We ran MACE-MPA-0 (machine-learned potential) on RuNi₂Si₃ (P4/mmm) (remark: without LO-TO splitting) and found that its ω_max(Γ) is 334 cm^-1.
We ran r²SCAN+SOC on SrPb₅Si₂Cl₄ (C2/m) and found that its mean density of states in a window of roughly ±0.4 eV centred on E_F is 0.213 states/eV per atom.